Calculated properties

| Crystal | Case | Method | Remark | Result |
|---|---|---|---|---|
| Si2Cl6 adsorbed on amorphous Al2O3 with 7.2 OH per nm² | coverage 0.90 per nm², intact | r²SCAN+rVV10 | one small patch, and a learned potential made the glass; the surface is metastable, as it has a lower form; a bond of the surface opens | net charge of the adsorbed species by Bader partitioning -0.01 e; vacuum level shift ΔE_vac due to adsorption 0.85 eV |
| TiI adsorbed on Si/Ti-terminated Ti5Si3(0001) | - | rev-vdW-DF2 | some starts fell apart, so it may be short-lived | net charge of the adsorbed species by Bader analysis 0.45 e; ΔΦ_ads at an area of 1.44 nm² per adsorbate -0.05 eV; harmonic ν_max of the adsorbate 244 cm-1 |